An O atom (bonded to 4 In; 3.27 Å from the defect) at interstitial H (charge -1; as a hydroxyl; nearest metals In at 2.6 Å, In at 2.7 Å, In at 2.7 Å, In at 2.8 Å and In at 2.9 Å) in am-In2O3 was studied in LAK on r²SCAN geometries (remark: such values missed their lab check; a learned potential made the glass; it may ionize in a larger cell; metals trap two of the electrons, and in HSE06 such forms are almost never as stable as charge +1; includes a lasting rearrangement of the glass), where its C_Q (e²qQ/h) of ¹⁷O equals -3.16 MHz.
Within HSE06 on r²SCAN geometries, an O atom (bonded to 1 In and 2 Ga; 2.45 Å from the defect) at interstitial H (charge -1; as H on metal; nearest metals In at 1.8 Å, In at 2.0 Å, Ga at 2.7 Å, Ga at 2.9 Å and Ga at 3.0 Å) in amorphous oxide of In and Ga in the atomic ratio 1:2 (remark: such values missed their lab check; a learned potential made the glass; usually not the lowest form at this charge; the sign means little, as η is near 1) is found to have a C_Q (e²qQ/h) of ¹⁷O of -4.35 MHz.
An O atom (bonded to 1 Ga and 2 Zn; 1.60 Å from the defect) at an O vacancy holding two H (charge +2; as one H on metal and a hydroxyl; the missing O was bonded to 2 Ga and 2 Zn; nearest metals Ga at 1.7 Å, Ga at 2.3 Å, Zn at 2.4 Å, Zn at 2.5 Å and Ga at 3.5 Å) in amorphous oxide of Ga and Zn in the atomic ratio 2:1 was studied in HSE06 on r²SCAN geometries (remark: such values missed their lab check; a learned potential made the glass), where its C_Q (e²qQ/h) of ¹⁷O equals -3.08 MHz.
Within LAK on r²SCAN geometries, an O atom (bonded to 4 In; 2.90 Å from the defect) at interstitial H (charge -1; as H on metal; nearest metals In at 1.8 Å, In at 2.3 Å, In at 2.7 Å, In at 3.0 Å and Ga at 3.2 Å) in a-In–Ga–Zn–O with cation ratio In:Ga:Zn = 3:1:1 (remark: such values missed their lab check; a learned potential made the glass; usually not the lowest form at this charge) is found to have a C_Q (e²qQ/h) of ¹⁷O of 2.71 MHz.
Within HSE06 on r²SCAN geometries, an O atom (of a hydroxyl; neighbours Ga at 1.83 Å (which has 4 O); H at 0.983 Å; 0.98 Å from the defect) at interstitial H (charge -1; as a hydroxyl; nearest metals Ga at 2.3 Å, Ga at 2.5 Å, Ga at 2.6 Å, Ga at 2.7 Å and Ga at 2.7 Å) in amorphous In-Ga oxide (In:Ga = 1:5) (remark: such values missed their lab check; a learned potential made the glass; metals trap two of the electrons, and in HSE06 such forms are almost never as stable as charge +1; includes a lasting rearrangement of the glass; the sign means little, as η is near 1) is found to have a C_Q (e²qQ/h) of ¹⁷O of 5.74 MHz and a quadrupolar asymmetry parameter η_Q of 0.98.
An O atom (neighbours Zn at 1.92 Å (which has 4 O), In at 2.07 Å (4 O), In at 2.12 Å (6 O), Zn at 2.16 Å (3 O); 2.67 Å from the defect) at an O vacancy with one H 2.2 Å away (charge -1; as H on metal; the missing O was bonded to 1 In, 1 Ga and 2 Zn; the metals nearest to the vacant site are Ga at 1.7 Å, Zn at 1.8 Å, Zn at 2.3 Å, In at 2.4 Å and Zn at 2.9 Å) in amorphous InGaZnO4 (cooled at 3 K/ps) was studied in r2SCAN (remark: such values missed their lab check; a learned potential made the glass; metals trap two of the electrons, and in HSE06 such forms are almost never as stable as charge +1), where its C_Q (e²qQ/h) of ¹⁷O equals -2.78 MHz and its quadrupolar asymmetry parameter η_Q equals 0.65.
Within LAK on r²SCAN geometries, an O atom (bonded to 1 In and 3 Zn; 3.47 Å from the defect) at an O vacancy (charge +2; the missing O was bonded to 4 Zn; nearest metals Zn at 1.5 Å, Zn at 1.9 Å, Zn at 2.8 Å, Zn at 2.9 Å and Zn at 3.0 Å) in amorphous oxide of In and Zn in the atomic ratio 1:3 (remark: such values missed their lab check; a learned potential made the glass; includes a lasting rearrangement of the glass) is found to have a C_Q (e²qQ/h) of ¹⁷O of 1.49 MHz.
An O atom (bonded to 1 In, 1 Ga and 1 Zn; 2.01 Å from the defect) at interstitial H (charge -1; as a hydroxyl; nearest metals Ga at 2.5 Å, In at 2.7 Å, In at 2.8 Å, In at 3.2 Å and Ga at 3.2 Å) in a-In–Ga–Zn–O with cation ratio In:Ga:Zn = 1:4:1 was studied in r2SCAN (remark: such values missed their lab check; a learned potential made the glass; metals trap two of the electrons, and in HSE06 such forms are almost never as stable as charge +1), where its C_Q (e²qQ/h) of ¹⁷O equals 4.54 MHz and its quadrupolar asymmetry parameter η_Q equals 0.56.
Within LAK on r²SCAN geometries, an O atom (bonded to 2 Ga and 2 Zn; to 3 Ga without the defect; 2.52 Å from the defect) at an O vacancy (charge +2; the missing O was bonded to 2 Ga and 1 Zn; nearest metals Zn at 2.2 Å, Ga at 2.4 Å, Ga at 2.9 Å, Zn at 3.3 Å and Ga at 3.3 Å) in amorphous oxide of Ga and Zn in the atomic ratio 5:1 (remark: such values missed their lab check; a learned potential made the glass; includes a lasting rearrangement of the glass) is found to have a C_Q (e²qQ/h) of ¹⁷O of 4.25 MHz.
An O atom (bonded to 4 Zn; 3.15 Å from the defect) at an O vacancy (charge 0; the missing O was bonded to 1 Ga and 2 Zn; nearest metals Ga at 1.5 Å, Zn at 1.5 Å, Zn at 2.2 Å, Zn at 3.2 Å and Zn at 3.6 Å) in amorphous oxide of Ga and Zn in the atomic ratio 1:5 was studied in HSE06 on r²SCAN geometries (remark: such values missed their lab check; a learned potential made the glass), where its C_Q (e²qQ/h) of ¹⁷O equals 2.74 MHz.
Within LAK on r²SCAN geometries, an O atom (bonded to 1 In and 2 Ga at 1.82 to 2.11 Å) (the higher in coupling of 2 such) in amorphous In-Ga oxide (In:Ga = 1:1) (defect-free, quenched sample 7) (remark: such values missed their lab check; a learned potential made the glass) is found to have a C_Q (e²qQ/h) of ¹⁷O of 5.23 MHz.
Within LAK on r²SCAN geometries, an O atom (bonded to 4 Zn at 1.95 to 2.04 Å) in amorphous oxide of Ga and Zn in the atomic ratio 1:1 (defect-free, quenched sample 7) (remark: such values missed their lab check; a learned potential made the glass) is found to have a C_Q (e²qQ/h) of ¹⁷O of -2.73 MHz.
An O atom (bonded to 2 In and 1 Zn; 2.89 Å from the defect) at interstitial H (charge -1; as H on metal; nearest metals Zn at 1.6 Å, Ga at 1.7 Å, Ga at 3.2 Å, Ga at 3.5 Å and Zn at 3.6 Å) in a-In–Ga–Zn–O with cation ratio In:Ga:Zn = 2:3:1 was studied in r2SCAN (remark: such values missed their lab check; a learned potential made the glass; usually not the lowest form at this charge), where its C_Q (e²qQ/h) of ¹⁷O equals 4.92 MHz and its quadrupolar asymmetry parameter η_Q equals 0.35.
An O atom (bonded to 1 Ga and 3 Zn; 3.54 Å from the defect) at an O vacancy holding one H (charge -1; as H on metal; the missing O was bonded to 1 Ga and 3 Zn; nearest metals Zn at 1.8 Å, Zn at 1.9 Å, Zn at 1.9 Å, Ga at 2.3 Å and Zn at 3.2 Å) in amorphous Ga-Zn oxide (Ga:Zn = 1:2) was studied in r2SCAN (remark: such values missed their lab check; a learned potential made the glass; metals trap two of the electrons, and in HSE06 such forms are almost never as stable as charge +1), where its C_Q (e²qQ/h) of ¹⁷O equals -2.33 MHz and its quadrupolar asymmetry parameter η_Q equals 0.71.
Within LAK on r²SCAN geometries, an O atom (bonded to 1 In and 3 Zn at 1.95 to 2.19 Å) in amorphous In-Zn oxide (In:Zn = 2:1) (defect-free, quenched sample 3) (remark: such values missed their lab check; a learned potential made the glass) is found to have a C_Q (e²qQ/h) of ¹⁷O of -0.80 MHz.
Within HSE06 on r²SCAN geometries, an O atom (bonded to 3 In; 1.81 Å from the defect) at interstitial H (charge -1; as a hydroxyl; nearest metals In at 2.6 Å, In at 2.7 Å, In at 2.7 Å, In at 3.0 Å and In at 3.1 Å) in a-In–Ga–Zn–O with cation ratio In:Ga:Zn = 4:1:1 (remark: such values missed their lab check; a learned potential made the glass; it may ionize in a larger cell; metals trap two of the electrons, and in HSE06 such forms are almost never as stable as charge +1) is found to have a C_Q (e²qQ/h) of ¹⁷O of 4.04 MHz.